First-principles data

formula; case; functional; Hirshfeld charge on the Se atom [e]; Hirshfeld charge on the amido ligand [e]; Hirshfeld charge on the tert-butoxo ligand [e]; Hirshfeld spin population on the Se atom; Hirshfeld spin population on the amido ligand; Hirshfeld spin population on the tert-butoxo ligand
gaseous Se(NH2)(OtBu)⁺; doublet, cation of: amido(tert-butoxo)selenium; ωB97X-D3(BJ); 0.59; 0.21; 0.20; 0.59; 0.25; 0.16